[HSE] Co (space group P6/mmm), (11-20) surface, 9.7 Å film: maximum local spin moment = 2.138 Bohr magnetons
[r²SCAN] CsFeLiS2 (space group Cmme, #67): maximum local spin moment = 3.399 Bohr magnetons
[rev-vdW-DF2] In8NO15Sr4 (space group Pm, #6): maximum local spin moment = 0.520 Bohr magnetons
[LDA+U] CaO8V3 (space group C2/m, #12): maximum local spin moment = 0.940 Bohr magnetons
[HISS] F5OTi2 (space group Imm2, #44), substitutional vanadium on the Ti site, 1 of 8 replaced (remark: doubtful: the cells may differ in a second way, such as a distortion that only some of them made, so their differences needn't come from the stated change): maximum local spin moment = 1.641 Bohr magnetons
[GGA-PBEsol] juangodoyite C2CuNa2O6: maximum local spin moment = 0.589 Bohr magnetons
[LDA] KMnCl3 (potassium manganese chloride) (space group P-1, #2): maximum local spin moment = 4.496 Bohr magnetons [lab value: KMnCl3 (α, Pnma): ordered moment = 4.6 μB (for Mn)]
[r2SCAN+rVV10] AlMnS7Y3 (space group P63, #173) (remark: not the ground state): maximum local spin moment = 4.354 Bohr magnetons